rhombohedral Li2NbO6Ta (R3); LDA; mixing enthalpy with respect to R3c LiNbO3 and R3c LiTaO3 1.349 meV/atom